compound; symmetry; case; method; remark; result
hydroxylated monoclinic ZrO2(-111), with 4.5 bridging OH per nm²; -; "reaction O-H* + Hf(NMe2)4 → O-Hf(NMe2)3* + HNMe2 (Hf(NMe2)4 = tetrakis(dimethylamido)hafnium) at a full inhibitor layer of acetic acid (bound by AcOH + OH* → C2H3O2* + H2O; 4.5 per nm²), less one molecule per cell,, 1.33 nm² cell, gas at 10 Pa"; transition-state theory on rev-vdW-DF2//r2SCAN+rVV10; "not checked against measurements; from a constrained structure, not a true saddle; with estimated vibrations"; "log10 of the site-normalized net reaction rate in s⁻¹ at 150 °C, with competing channels neglected 1.0; log10 of the site-normalized net reaction rate in s⁻¹ at 250 °C, with competing channels neglected -0.8; log10 of the site-normalized net reaction rate in s⁻¹ at 350 °C, with competing channels neglected -1.9"
pristine W(110); -; reaction Mo(CO)6 → Mo(CO)5* + CO*, 1.13 nm² cell; rev-vdW-DF2//r2SCAN+rVV10; "r2SCAN+rVV10 missed its lab check on barriers; from a constrained structure, not a true saddle"; ΔE_TS (vs. separated reactants) -4.84 eV
Si; -; carbon substitutional complexed with carbon at an interstitial site, charge 0, spin 1, about D2d symmetry, nucleus: Si with 4 Si at 2.34 to 2.36 Å, 3.95 Å from the atom with the most spin, mean of 4 alike; r2SCAN on HSE06 geometries; the isotropic part lacks core polarization; "isotropic part of the ²⁹Si hyperfine tensor 1.51 MHz; ²⁹Si anisotropic HFCC A_aniso (A∥ = A_iso + 2A_aniso) -0.19 MHz"
bare C54-TiSi2(001); -; "surface Ti atom (bonded to 8 Si, and to F of the adsorbate; 0.2 Å above the adsorbate-free surface's top heavy atom) beside reacted octafluorocyclobutane (split into F (on Ti), C4F5 (on Ti) and 2 × F (on Si and Ti)), coverage 0.64 per nm²"; r2SCAN ΔSCF on r2SCAN+rVV10 geometries; "its lab check passed, but had no case like this; the thin slab distorts; the surface is metastable, as it has a lower form; other products may be lower"; "E_B(Ti 2p3/2) − E_B(substrate Ti 2p3/2) 1.09 eV; initial-state part of BE(Ti 2p3/2) − BE(substrate Ti 2p3/2) 1.19 eV; relaxation contribution to the Ti 2p3/2 chemical shift with respect to the substrate peak -0.10 eV"
gas-phase dissociative ionization e⁻ + ZnCl(Me-amd) → ZnCl + Me-amd⁺ (rearranged) + 2 e⁻; -; Me-amd: N,N'-dimethylacetamidinato; r2SCAN-D4//ωB97X-D3(BJ); not checked against measurements; thermochemical threshold E_th(0 K) 11.77 eV
an adlayer of atomic H on Si-terminated hexagonal MoSi2(10-11); -; 1.07 nm² cell; rev-vdW-DF2; lies above a mixture of thinner and denser layers in rev-vdW-DF2; "work function for an areal density of 9.4 adsorbates per nm² 4.72 eV; average net Bader charge on each adsorbate at 9.4 nm^-2 -0.58 e"
hexagonal Ti₃Rh₂In₃; P6̄2m; r2SCAN structure; HSE06 hybrid DFT; -; "ρλ along the a axis at constant λ 61.3 ×10⁻¹⁶ Ω m²; resistivity–mean free path product for transport along c, constant-λ approximation 20.1 ×10⁻¹⁶ Ω m²; resistivity × mean free path (constant MFP, based on direction-averaged conductivity) 36.4 ×10⁻¹⁶ Ω m²"
NiCl2(10-14); -; reaction Ni* + 2 Cl* + 2 PMe3(g) → Ni vacancy + NiCl2(PMe3)2(g) at a top Ni atom (originally bonded to 5 Cl), 1.44 nm² cell; rev-vdW-DF2//r2SCAN+rVV10; "not checked against measurements; another spin state is close in energy; its electronic state is in doubt"; overall energy of reaction per atom etched -0.72 eV